Computed values

According to DFT (PBE), MgCdZn2O4 (Pm) (under biaxial strain of +1.6% in the (001) plane) has a hole effective mass m_h* harmonically averaged over directions of 0.523 m0, an elastic strain energy of 3.132 meV atom⁻¹ and an average in-plane normal stress (+ tensile, − compressive) of 2.460 GPa. According to optB86b-vdW, an ultrathin sheet of BiSbSe2Te (both in-plane lattice constants changed by +1%) has a calculated electronic band gap of 0.77 eV. According to HSE06@PBE, CdSO4 (I-4) has a calculated direct band gap of 5.959 eV. According to DFT (PBE), TaNbC2 (P-6m2) (-0.75% biaxial strain in the (0001) plane) has an average volume per atom of 11.5 Å³ per atom.